DFT results

hexagonal CaLa$_2$Zn$_6$ [P6/mmm, #191] by DFT (LDA) (remark: doubtful: it includes the strain energy of another functional's geometry) => energy of formation -0.28 eV/atom
tetragonal Fe$_4$CoAl$_5$ [P4/mmm, #123] by DFT-r2SCAN (remark: doubtful: it includes the strain energy of another functional's geometry) => energy of formation -0.23 eV/atom
Ba4C2N4Br2ICl [P1] by DFT (LDA) (remark: doubtful: it includes the strain energy of another functional's geometry) => energy of formation -1.74 eV/atom
monoclinic C$_{18}$H$_8$N$_4$Te$_2$ [C2/m, #12] by MACE-MPA-0 (machine-learned potential) (remark: doubtful: it includes the strain energy of another functional's geometry) => energy of formation 0.09 eV/atom
Zr3TaC4 [Pm-3m] by PET-MAD-S 1.6 (machine-learned potential) => energy of formation -0.97 eV/atom
SnNi4S4 [I-42m] by BLYP (remark: doubtful: it includes the strain energy of another functional's geometry) => energy of formation 0.01 eV/atom
tetragonal Ag$_7$Al [I4/mmm, #139] by vdW-DF (remark: doubtful: it includes the strain energy of another functional's geometry) => energy of formation 0.04 eV/atom
trigonal RaAs$_2$O$_6$ [P$\bar{3}$1m, #162] by DFT-r2SCAN => energy of formation -1.92 eV/atom
trigonal CoPd$_3$Sn$_4$ [P$\bar{3}$m1, #164] by DFT-PBEsol => energy of formation -0.43 eV/atom
tetragonal LiAgCrO$_4$ [I$\bar{4}$, #82] by RPA@r2SCAN => energy of formation -1.51 eV/atom
tetragonal PbO$_2$ [I4$_1$/amd, #141] by RPA@r2SCAN => energy of formation -0.86 eV/atom; vs experiment: PbO2 (tetragonal, P42/mnm): formation enthalpy -277.4 kJ/mol (298 K)
orthorhombic HfTi$_3$Ge$_4$ [Pmmm, #47] by DFT (LDA) (remark: doubtful: it includes the strain energy of another functional's geometry) => energy of formation -0.53 eV/atom
rhombohedral Sc$_2$BiS [R$\bar{3}$m, #166] by optB88-vdW => energy of formation -1.39 eV/atom
CaAu4Bi2 [R-3m] by DFT-HSE06 (remark: doubtful: it includes the strain energy of another functional's geometry) => energy of formation -0.20 eV/atom
tetragonal FeAg$_{12}$In$_3$ [P4/mmm, #123] by DFT-HSE06 (remark: doubtful: it includes the strain energy of another functional's geometry) => energy of formation 0.01 eV/atom
NaNbO2 [P-6m2] by DFT-HSE06 => energy of formation -2.26 eV/atom
hexagonal Pd$_3$Ga [P6$_3$/mmc, #194] by OFR2 => energy of formation -0.44 eV/atom
monoclinic HfTa$_2$VS$_8$ [P2/m, #10] by vdW-DF2 (remark: doubtful: it includes the strain energy of another functional's geometry) => energy of formation -1.22 eV/atom
monoclinic Sn$_3$In$_6$Te$_{11}$Se [Cm, #8] by rev-vdW-DF2 => energy of formation -0.28 eV/atom
IrCoNi2Al4 [I4mm] by PET-OMat-S (machine-learned potential) => energy of formation -0.69 eV/atom
hexagonal NTe [P$\bar{6}$m2, #187] by DFT-HSE06 (remark: doubtful: it includes the strain energy of another functional's geometry) => energy of formation 1.76 eV/atom
rhombohedral Sc$_2$CI$_2$ [R$\bar{3}$m, #166], initialized in the C2/m phase by DFT (LDA) (remark: doubtful: it includes the strain energy of another functional's geometry) => energy of formation -1.20 eV/atom
InPbSb [P63mc] by MACE-MPA-0 (machine-learned potential) => energy of formation 0.02 eV/atom
monoclinic GeH$_3$BCl$_5$NSi [P2$_1$/m, #11] by r2SCAN+rVV10 => energy of formation -0.85 eV/atom
L12 VCo$_3$ by DFT-r2SCAN => energy of formation -0.02 eV/atom
monoclinic SnSTe [Cm, #8] by SevenNet-0 (machine-learned potential) (remark: doubtful: it includes the strain energy of another functional's geometry) => energy of formation -0.18 eV/atom
cubic K$_4$Ta$_3$NbO$_{12}$ [Im$\bar{3}$m, #229] by DFT-r2SCAN => energy of formation -2.92 eV/atom
trigonal NaCrS$_2$ [P$\bar{3}$m1, #164] by RPA@r2SCAN => energy of formation -1.28 eV/atom
FeB-type HfSi [Pnma, #62] by RPA@r2SCAN => energy of formation -0.74 eV/atom; vs experiment: formation enthalpy -142 kJ/mol, or -0.737 eV/atom (298 K)
rhombohedral InScO$_3$ [R3m, #160] by LAK => energy of formation -2.87 eV/atom
tetragonal AuCd$_4$ [I4/m, #87] by SevenNet-l3i5 (machine-learned potential) => energy of formation -0.09 eV/atom
monoclinic Sr$_2$MgIn$_3$ [Cm, #8] by DFT-PBEsol => energy of formation -0.43 eV/atom